1. rutile GeO₂(110) fluorinated to 5.6 terminal and 5.6 bridging F/nm² and then modified by replacing 0.9 O/nm² at 2 F per O removed, in-plane supercell area: 1.07 nm2: RPBE//r²SCAN+rVV10 (remark: a rebuilt layer, which a real surface needn't reach; sensitive to the slab's thickness) surface-modification-induced change in vacuum level relative to the electrostatic potential at the slab center -0.24 eV
2. reconstructed alpha-cristobalite SiO₂(101) slab with NH₂, 4.9 HCl per nm² adsorbed, in-plane supercell area: 1.63 nm2: RPBE//r²SCAN+rVV10 (remark: the surface is metastable, as it has a lower form) surface-modification-induced change in vacuum level relative to the electrostatic potential at the slab center 2.25 eV
3. a rearranged form of amorphous Si3N4 with F and NH, after adsorbing 6.9 HF per nm², 1.16 nm² cell: HSE06//r²SCAN+rVV10 (remark: a rebuilt layer, which a real surface needn't reach; one patch of a glass that a learned potential made) surface-modification-induced change in vacuum level relative to the electrostatic potential at the slab center -0.15 eV
4. initially bare tetragonal SrTiO3(001), SrO-ended, after replacing 0.8 O per nm² by 2 Cl each, 1.21 nm² cell: r²SCAN+rVV10 surface-modification-induced change in vacuum level relative to the electrostatic potential at the slab center 1.60 eV
5. initially bare GaN(101̄0) after substitution of 3.0 N per nm², each by 3 Br, in-plane supercell area: 0.99 nm2: HSE06//r²SCAN+rVV10 (remark: a rebuilt layer, which a real surface needn't reach) surface-modification-induced change in vacuum level relative to the electrostatic potential at the slab center 1.23 eV
6. initially bare rutile SnO2(110), after adsorbing 3.1 H per nm², 1.29 nm² cell: RPBE//r²SCAN+rVV10 (remark: a rebuilt layer, which a real surface needn't reach; electrons probably enter the slab's conduction band, so it's sensitive to the cell and method; sensitive to the slab's thickness) surface-modification-induced change in vacuum level relative to the electrostatic potential at the slab center -1.72 eV
7. initially bare α-Al2O3(1-102), after replacing 12.3 O per nm² by S, in-plane supercell area: 1.22 nm2: r²SCAN+rVV10 (remark: a rebuilt layer, which a real surface needn't reach) surface-modification-induced change in vacuum level relative to the electrostatic potential at the slab center 2.00 eV
8. diamond(100)-(2×1), with one H on each dimer atom, after replacing 4.0 H per nm² by F, in-plane supercell area: 1.01 nm2: rev-vdW-DF2//r²SCAN+rVV10 (remark: r2SCAN+rVV10 missed its lab check on level shifts) surface-modification-induced change in vacuum level relative to the electrostatic potential at the slab center 1.17 eV